Computed values

Calculations on MgMn₃O₄ in P-43m with r2SCAN+U yield a density of 4.08 g/cm^3. Calculations on Ca₅Cr₃O₁₃ in P6₃/m with r²SCAN yield a maximum atomic magnetic moment μ_max of 0.53 μB, a μ_0M_s of 0.08 T, a magnitude of the spin polarization at the Fermi level of 100 % and a FM stabilisation energy against the most favourable competing order of 4 meV per magnetic atom. With r²SCAN, we obtain for the (310) surface of Si7C in P-43m a surface energy γ of 1.27 J/m². Calculations on Ca₃LaMnBi₅ in P4mm with r²SCAN yield an atomic volume of 31.0 Å3/atom. With r²SCAN, we obtain for YGa₃N₄ in P6₃mc a density of 5.69 g/cm^3, an energy relative to competing phases of 149 meV per atom and an atomization energy per atom of 4.80 eV/atom. With HSE06, we obtain for Be2Mo2BN5 in R3m a calculated band gap E_g of 2.05 eV. Calculations on Sc₂Sn₂O₅ in P-1 with r2SCAN+rVV10 yield a calculated minimum vertical gap between the valence and conduction bands of 1.28 eV. With r2SCAN+rVV10, we obtain for lanthanum tantalum oxynitride (LaTaON₂) in Ima2 an atomic volume of 13.2 Å3/atom.